First-principles data

Formula  Symmetry  Case  Method  Work function [eV]
NbO  Pm-3m  (110) surface, ending in NbO over Nb2O2  r²SCAN  3.05